Simulation summary

Calculations on orthorhombic ordered YTe₀.₇₅Se₁.₂₅ (space group Fmm2, No. 42) with optPBE-vdW yield a density of electronic states g(E) within roughly 0.4 eV on either side of the Fermi level of 0.178 states/eV per atom. Calculations on monoclinic Pd₄Ge (space group P2/m, No. 10) with optB86b-vdW yield a density of electronic states g(E) within roughly 0.4 eV on either side of the Fermi level of 0.516 states/eV per atom. Calculations on tetragonal RuTiAl (space group I4mm, No. 107) with r2SCAN yield a density of electronic states g(E) within roughly 0.4 eV on either side of the Fermi level of 0.518 states/eV per atom, an electron spin polarization in an energy window around E_F of 20.82 %, a highest Γ-point phonon frequency of the simulation cell of 391.3 cm⁻¹, a highest spin moment of any atom of 0.638 μB and an alloy formation enthalpy from the I4/mmm parent compounds RuAl₂ and RuTi₂ of -15.90 meV atom⁻¹. Calculations on orthorhombic BaAgO₂ (space group Cmmm, No. 65) with r²SCAN+rVV10 yield a density of electronic states g(E) within roughly 0.4 eV on either side of the Fermi level of 0.171 states/eV per atom. Calculations on monoclinic Ta₅Au (space group P2/m, No. 10) with BEEF-vdW yield a density of electronic states g(E) within roughly 0.4 eV on either side of the Fermi level of 0.981 states/eV per atom. With SOGGA, we obtain for AgPSe (space group Pnma) a density of electronic states g(E) within roughly 0.4 eV on either side of the Fermi level of 0.156 states/eV per atom. With v2-sregTM, we obtain for TaTi2Co9 (space group P-3m1) a density of electronic states g(E) within roughly 0.4 eV on either side of the Fermi level of 1.113 states/eV per atom. Calculations on orthorhombic Mg₃Y₆Cu₂Ni (space group Cmmm, No. 65) with optB88-vdW yield a density of electronic states g(E) within roughly 0.4 eV on either side of the Fermi level of 0.860 states/eV per atom.